{"formula": "MnTiO3(01-12) on hexagonal GaN(11-20)", "xc": "r²SCAN+rVV10", "interfacial work of separation [J m⁻²]": 2.55, "shortest interatomic distance across the interface [Å]": 1.89, "interfacial dipole shift [eV]": -0.481}
{"formula": "Cr(100)/monoclinic Al2O3(100) interface", "xc": "r²SCAN+rVV10 with HSE06 band edges", "remark": "this method failed a lab check: a barrier's change between two metals on one substrate", "n-type Schottky barrier height [eV]": 0.887, "p-type Schottky barrier height [eV]": 5.75}
{"formula": "Hf3AlN(001) on Ga2Se3(010)", "xc": "r²SCAN+rVV10", "remark": "this method failed a lab check: work of separation", "interfacial work of separation [J m⁻²]": 2.30}
{"formula": "Ru7B3(0001) on CdCl2(0001)", "xc": "r²SCAN+rVV10", "shortest interatomic distance across the interface [Å]": 2.45, "interfacial dipole shift [eV]": 0.600}
{"formula": "rhombohedral Al2O3(01-12) on BeSiN2(010)", "xc": "r²SCAN+rVV10", "interfacial work of separation [J m⁻²]": 3.45, "shortest interatomic distance across the interface [Å]": 1.68, "interfacial dipole shift [eV]": -1.15}
{"formula": "stack of two Nb3WSe8 monolayers", "xc": "r²SCAN+rVV10", "interfacial normal stiffness [GPa/nm]": 76.9, "interlayer shear stiffness [GPa/nm]": 19.4, "interlayer gap between outermost atomic planes [Å]": 3.07}
{"formula": "β-Al0.25In0.25Ga1.5O3/β-Ga2O3 interface, (−201) orientation, at the in-plane lattice constant of β-Ga2O3", "xc": "a dielectric-dependent hybrid with spin–orbit coupling", "conduction band offset of β-Ga2O3 with respect to β-Al0.25In0.25Ga1.5O3 [eV]": -0.0993, "calculated Eg(β-Al0.25In0.25Ga1.5O3) [eV]": 5.05, "calculated Eg(β-Ga2O3) [eV]": 5.05}
{"formula": "F-43m ZnSe(110) on Pnma ScAlO3(100)", "xc": "r²SCAN+rVV10 with HSE06 band edges", "valence band offset of ZnSe with respect to ScAlO3 [eV]": 2.57, "conduction band offset of ZnSe with respect to ScAlO3 [eV]": -1.63}